DFT results

At the SevenNet-l3i5 (machine-learned potential) level, Ba1 Ni4 Sr1 Zn6 [Amm2] shows a heat of formation of -0.27 eV atom⁻¹.
At the r²SCAN+SOC level, a free-standing 2D crystal of Hf1 Te6 Ti2 [P-31m] (2 layers) shows a theoretical bandgap of 0.00 eV.
At the DFT (PBEsol) level, a neutral In-on-As antisite defect (site 2 of 4) in Al1 As2 In2 P1 [P3m1] (48-atom cell) (remark: doubtful) shows a net μ_spin per cell of 0.208 μ_B and a highest spin moment of any atom of 0.025 μ_B.
At the AM05 level, Ir1 P2 [P2_1/c] shows a theoretical bandgap of 0.70 eV. In the lab, it shows an optical gap of 1.0 eV (arsenopyrite, powder, 295 K, approximate, diffuse reflectance).
At the DFT (r2SCAN) level, the (001) facet of Al1 B1 Ta1 [Cmcm] (6.2 Å film) shows a density of states N(E) averaged over approximately EF ± 0.2 eV of 0.361 states/eV per atom.
At the DFT (r2SCAN) level, the (110) facet of Mg1 Tm1 [Pm-3m] (5.4 Å film) shows a density of states N(E) averaged over approximately EF ± 0.2 eV of 1.898 states/eV per atom, a spin polarization near the Fermi level of -62.28 % and a highest spin moment of any atom of 1.451 μ_B.
According to DFT (r2SCAN), S1 Sb2 Se1 Te2 [P-1] (remark: doubtful: this method may have relaxed the cell to another structure than the given one) has a heat of formation of -0.16 eV atom⁻¹.
At the DFT (r2SCAN) level, Ga substituting for Sn in stannite Cu2HgSnSe4 [I-42m] (1 in 4) shows a length of lattice vector a of 5.814 angstrom, a cell parameter along the c axis of 11.48 angstrom, a mean dopant-site bond length (CN = 4) of 2.435 angstrom and a relative variation of the volume per atom of -1.755 %.
According to DFT (PBEsol), the (110) facet of Ag1 Mg1 Y2 [P4/mmm] (7.8 Å film) has an E_surf of 1.11 J/m^2.
According to HSE12s, an In substitutional on Ge (5-fold site) in Ge3 Pt4 Ta1 Y2 [C222] (1 in 9) has a density of states N(E) averaged over approximately EF ± 0.4 eV of 0.463 states/eV per atom.
According to rev-vdW-DF2, Nb1 Se4 Sn1 [C2/m] has a mean atomic volume of 24.5 Å³ per atom.
At the OFR2 level, Al2 C1 Nb3 [P4_132] shows a theoretical energy gap between occupied and unoccupied states of 0.000 eV.